DFT results

When a surface Hf atom (bonded to 6 O; 0.9 Å below the adsorbate-free surface's top heavy atom) beside intact adsorbed SiF4 on clean monoclinic HfO₂(001) surface (at a coverage of 0.95/nm²) is calculated with PBEsol ΔSCF on r2SCAN+rVV10 geometries (remark: its lab check passed, but had no case like this; the surface is metastable, as it has a lower form; its calibration, in a metal, may not carry over; at best metastable, as a reacted form is lower; a bond of the surface opens; less sure for a transition metal in a compound), the Hf 4f7/2 BE (vs. E_vac of the adsorbate-free surface, one-point calibration to experiment) is 21.90 eV.